Within r2SCAN meta-GGA, Sc3TiPt12 (P4/mmm) is found to have a mean atoms-in-molecules (AIM) basin volume for Sc of 9.1 Å^3, a mean atoms-in-molecules (AIM) basin volume for Ti of 8.8 Å^3 and a mean atoms-in-molecules (AIM) basin volume for Pt of 17.7 Å^3.

Within r2SCAN meta-GGA, titanium tantalum boride (Ti2TaB) (Cmcm) is found to have a mean atoms-in-molecules (AIM) basin volume for Ti of 10.7 Å^3, a mean atoms-in-molecules (AIM) basin volume for Ta of 21.0 Å^3 and a mean atoms-in-molecules (AIM) basin volume for B of 14.3 Å^3.

MgAgIn (P-62m) was studied in r2SCAN meta-GGA, where its mean atoms-in-molecules (AIM) basin volume for Mg equals 6.9 Å^3, its mean atoms-in-molecules (AIM) basin volume for Ag equals 26.9 Å^3 and its mean atoms-in-molecules (AIM) basin volume for In equals 27.1 Å^3.

calcium dialuminate (C2/c) was studied in r2SCAN meta-GGA, where its mean atoms-in-molecules (AIM) basin volume for Ca equals 12.6 Å^3, its mean atoms-in-molecules (AIM) basin volume for Al equals 3.5 Å^3 and its mean atoms-in-molecules (AIM) basin volume for O equals 17.5 Å^3.

Within r2SCAN meta-GGA, Al2Fr2Sb2O7 (P-3m1) is found to have a mean atoms-in-molecules (AIM) basin volume for Fr of 37.9 Å^3, a mean atoms-in-molecules (AIM) basin volume for Al of 3.6 Å^3, a mean atoms-in-molecules (AIM) basin volume for Sb of 26.1 Å^3 and a mean atoms-in-molecules (AIM) basin volume for O of 18.1 Å^3.

Within r2SCAN meta-GGA, V2SiC (P63/mmc) is found to have a mean atoms-in-molecules (AIM) basin volume for V of 8.8 Å^3, a mean atoms-in-molecules (AIM) basin volume for Si of 16.7 Å^3 and a mean atoms-in-molecules (AIM) basin volume for C of 10.5 Å^3.

Within r2SCAN+rVV10, CuSrPS4 (I-4) is found to have a mean atoms-in-molecules (AIM) basin volume for Sr of 19.9 Å^3, a mean atoms-in-molecules (AIM) basin volume for Cu of 13.7 Å^3, a mean atoms-in-molecules (AIM) basin volume for P of 11.6 Å^3 and a mean atoms-in-molecules (AIM) basin volume for S of 29.6 Å^3.

Within r2SCAN meta-GGA, calcium manganese copper arsenide (Ca3Mn2Cu2As4) (P-3m1) is found to have a mean atoms-in-molecules (AIM) basin volume for Ca of 13.8 Å^3, a mean atoms-in-molecules (AIM) basin volume for Mn of 14.6 Å^3, a mean atoms-in-molecules (AIM) basin volume for Cu of 17.2 Å^3 and a mean atoms-in-molecules (AIM) basin volume for As of 30.3 Å^3.

Within r2SCAN meta-GGA, CrMnNi14 (P4/mmm) is found to have a mean atoms-in-molecules (AIM) basin volume for Cr of 9.8 Å^3, a mean atoms-in-molecules (AIM) basin volume for Mn of 9.9 Å^3 and a mean atoms-in-molecules (AIM) basin volume for Ni of 11.0 Å^3.

Within r2SCAN meta-GGA, scandium palladium arsenide (ScPdAs) (Pnma) is found to have a mean atoms-in-molecules (AIM) basin volume for Sc of 11.0 Å^3, a mean atoms-in-molecules (AIM) basin volume for Pd of 18.7 Å^3 and a mean atoms-in-molecules (AIM) basin volume for As of 21.5 Å^3.

lithium samarium antimonide (Li3SmSb2) (P-3m1) was studied in r2SCAN meta-GGA, where its mean atoms-in-molecules (AIM) basin volume for Li equals 3.8 Å^3, its mean atoms-in-molecules (AIM) basin volume for Sm equals 21.0 Å^3 and its mean atoms-in-molecules (AIM) basin volume for Sb equals 49.5 Å^3.

La2NiRh4Sb3 (P-4m2) was studied in r2SCAN meta-GGA, where its mean atoms-in-molecules (AIM) basin volume for La equals 21.8 Å^3, its mean atoms-in-molecules (AIM) basin volume for Ni equals 14.4 Å^3, its mean atoms-in-molecules (AIM) basin volume for Rh equals 20.7 Å^3 and its mean atoms-in-molecules (AIM) basin volume for Sb equals 21.7 Å^3.